compound & space group & system & method & remark & result \\
\hline
AlH2Cp adsorbed on Al/Ir-terminated IrAl(110) & - & - & RPBE//rev-vdW-DF2 & the same calculation in rev-vdW-DF2 missed its lab check on binding energies; a bond is so stretched that an adsorbate may be little more than its pieces & harmonic free energy of adsorption at 10 Pa (200 °C) -1.04 eV; harmonic free energy of adsorption at 10 Pa (300 °C) -0.73 eV; harmonic free energy of adsorption at 10 Pa (400 °C) -0.42 eV \\
Mg in place of Zr at the 180° domain wall on (010) in polar orthorhombic (Pca21) ZrO2 & - & with the tetragonal pattern reversed and the polar layers in register, which is locally Pbca, charge -2, defect at (0, 0, 0) of the non-polar parent's cell, one defect per 54 Å² of wall, wall moving with oxygen crossing the cation plane & r2SCAN+rVV10 & not checked against measurements & barrier for the same area of wall without the defect 0.656 eV \\
clean W(110) & - & tetrakis(tert-butoxo)hafnium adsorbed on a full inhibitor layer of butanal (bound by butanal → C4H7O* + ½ H2; 4.0 per nm²), 1.48 nm² surface unit cell & transition-state theory on r2SCAN+rVV10 & not checked against measurements; with estimated vibrations & log10 of the rate constant of molecular desorption in s⁻¹ (150 °C) 12.8 \\
cubic Laves phase SrPd2 & Fd-3m & r2SCAN structure & HSE & - & product ρλ of resistivity and mean free path (constant mean free path) 30.0 ×10⁻¹⁶ Ω m² \\
SiH3N(CH3)2* on Mo(111) & - & - & RPBE//rev-vdW-DF2 & the same calculation in rev-vdW-DF2 missed its lab check; some starts fell apart, so it may be short-lived & adsorption energy (negative if bound) -1.17 eV; formation energy (against CH4(g), NH3(g), SiH4(g) and H2(g)) 0.96 eV \\
F⁻-assisted hydrolysis of the Si–Si bond in the silicon cluster model Si(SiH3)2(OH)-SiH3 in aqueous solution & - & microsolvated by 3 additional H2O, c(etchant) = 1 mol/L, direct path without an adduct & ωB97M-V/C-PCM//B3LYP-D4 & this method missed its lab check; the change with temperature is unreliable & log10 of the Eyring rate per bond in s⁻¹ (80 °C, 1 mol/L of etchant) 0.1 \\
a-In-Ga-O (cation ratio In:Ga = 1:2) & - & Ga atom (bonded to 5 O at 1.89 to 2.06 Å), undefected host, quenched structure no. 1 & LAK on r2SCAN geometries & such values missed their lab check; a learned potential made the glass & quadrupole coupling C_Q of ⁷¹Ga -20.8 MHz \\
boron–cesium neutral-atom pair in isolation & - & vs. E_cm, classical scattering on the repulsive part of V(r), lowest state found & scalar-relativistic ωB97M-V & not checked against measurements & momentum-transfer cross section (at 100 eV) 3.11 Å²; momentum-transfer cross section (at 300 eV) 1.65 Å² \\